Task: estimate the rev-vdW-DF2 on r2SCAN+rVV10 geometries result for the reaction Si-N + HCl → Si-Cl + H-N of one molecule with one Si-N bond in amorphous Si3N4 (at one 1.65 Å bond picked for a low transition state, with the attacked Si bonded to 4 N, and the leaving N to 3 Si at angles of 118° and 132° to the bond) (remark: the same calculation in r2SCAN+rVV10 missed its lab check on reaction energies; a learned potential made the glass; the molecule falls apart with no barrier; the attacked bond doesn't fully break).
Answer: overall reaction energy from the free gas molecule and guest-free glass to the product (negative if downhill) 0.02 eV

Q: What does r2SCAN+rVV10 give for P21/c ZrO$_2$ with 6.25% of the cations replaced by Gd, charge-balanced by O vacancies at 1.56% site concentration (on a (111) polar-phase template at +1% epitaxial strain, in its own energetically favored orientation, one Zr$_{30}$Gd$_2$O$_{63}$ quasirandom configuration)?
A: The Z*(Gd), mean is 3.99 e, the Z*(Zr), mean is 5.29 e and the Z*(O), mean is -2.65 e.

Task: estimate the PBEsol result for BeO (wurtzite), Mg content 4.17% of cation sites (unstressed, disorder represented by a single Be$_{46}$Mg$_2$O$_{48}$ quasirandom cell) (remark: not checked against measurements).
Answer: ε$_{11}$^S (static, ⊥ c) 7.02, ε$_{zz}$ (static, z ∥ c) at constant strain 7.88, ε$_∞$ perpendicular to c 3.12 and ε∞ (E ∥ c) 3.19

Task: estimate the LAK on r2SCAN geometries result for an O atom (bonded to 1 In, 1 Ga and 1 Zn at 1.82 to 2.08 Å) in amorphous 3:1:2 indium-gallium-zinc oxide (defect-free, melt-quenched sample 5) (remark: such values missed their lab check; a learned potential made the glass).
Answer: ¹⁷O quadrupole coupling C_Q (eQV_zz/h) 5.20 MHz

Task: estimate the rev-vdW-DF2 result for cyclo[CH(SiCl)CHCHCHCH](ads) on Si-terminated MoSi$_2$(10$\bar{1}$1) (hexagonal phase).
Answer: net Bader charge of the adsorbate -1.15 e, adsorption-induced work function shift Δφ for a surface area of 1.07 nm² per adsorbate -0.53 eV and wavenumber of the stiffest harmonic adsorbate mode 3103 cm⁻¹

Task: estimate the LDA result for polar orthorhombic (Pca21) Hf$_{0.25}$Zr$_{0.75}$O$_2$ with Ce on 6.25% of the cation sites (mechanically free, single SQS configuration Zr$_{23}$Hf$_7$Ce$_2$O$_{64}$, uniform polarization flip, spacer layers turn polar and polar layers turn into spacers) (remark: not checked against measurements).
Answer: relative energy of the reversed state (initial state = 0, dopants not redistributed) -1.1 meV per formula unit and ½ΔP on switching, c-axis component 53.6 μC/cm2

Q: What does transition-state theory on r2SCAN+rVV10 give for the reaction O-H* + MoCl5 → O-MoCl4* + HCl at a full inhibitor layer of tris(dimethylamino)(methyl)silane (bound by SiMe(NMe2)3 + H* → SiC5H15N2* + C2H7N; 1.4 per nm²), less one molecule per cell, on amorphous SiO2 with 4.1 OH per nm² (1.45 nm² cell, gas at 10 Pa) (remark: not checked against measurements; one patch of a glass that a learned potential made; the slab has a lower form; with estimated vibrations)?
A: The Arrhenius activation energy of the surface reaction starting from the adsorbed state at 400 °C is 0.83 eV, the log10 of the frequency factor for reaction of the adsorbed molecule in s⁻¹ at 400 °C is 13.2, the base-10 logarithm of the unimolecular rate constant from the adsorbed state in s⁻¹ at 400 °C is 7.0, the log10 of the reverse rate constant in s⁻¹ at 400 °C is 9.3, the E$_a$,des of the gaseous product at 400 °C (Arrhenius) is 0.25 eV and the log10 of the attempt frequency for desorption of the volatile product in s⁻¹ at 400 °C is 14.3.

Q: What does HISS give for an O vacancy holding two H in amorphous InGaZnO4 of low density (5.24 g/cm³) (mean over sites) (remark: a learned potential made the glass; not checked against measurements)?
A: The lowest elementary-step migration energy of metal-bound H to another metal, charge 0 is 0.85 eV, the lowest single-step barrier from two metal-bound H atoms to one metal-bound H and a hydroxyl in charge state 0 is 1.91 eV and the lowest energy barrier for two metal-bonded hydrogen atoms to combine into H$_2$ in a single hop (charge state 0) is 1.58 eV.

Task: estimate the rev-vdW-DF2 result for an adsorbed layer of CN on Si-terminated MnP-type RhSi(011), indexed with b < a < c (in-plane cell area 1.58 nm²).
Answer: Φ at 0.6 adsorbates per nm² 5.54 eV, average net Bader charge on each adsorbate at 0.6 nm^-2 -0.85 e, Φ at 2.5 adsorbates per nm² 6.71 eV, average net Bader charge on each adsorbate at 2.5 nm^-2 -0.82 e, Φ at 5.1 adsorbates per nm² 6.29 eV and average net Bader charge on each adsorbate at 5.1 nm^-2 -0.82 e

Task: estimate the r2SCAN + spin-orbit coupling + Boltzmann transport with a constant mean free path result for tetragonal Ni$_2$YP$_2$ (#139) (relaxed using the r2SCAN functional) (remark: not checked against measurements).
Answer: three-axis average of the transverse orbital MR at a field-mean free path product of 100 T nm 0.61 %, three-axis average of the transverse orbital MR at a field-mean free path product of 1000 T nm 17 %, orbital LMR at B × MFP = 100 T nm (mean of three axes) 0.47 % and orbital LMR at B × MFP = 1000 T nm (mean of three axes) 13 %

Task: estimate the r2SCAN+rVV10 in VASP result for Hf(NMe2)4 adsorbed on bare anatase TiO2(101) (coverage 0.52 per nm², intact) (remark: not checked against measurements; partly dissociated, with a bond stretched by over 18%).
Answer: energy of adsorption, negative when adsorption is favorable -3.66 eV

Q: What does ωB97M-V/SMD//B3LYP-D4 give for the third transition state in the aqueous cleavage of the Si-N bond of Si(NH2)3-NH2 (a cluster model of silicon nitride) by water (helped by acetic acid) (3 further explicit waters, etchant at 1 mol/L, associative path; at this point: H transfer)?
A: The Wiberg bond order between the central Si and the leaving N is 0.76, the intrinsic atomic orbital (IAO) charge on the Si center is 1.74 e and the IAO atomic charge on the departing N atom is -1.00 e.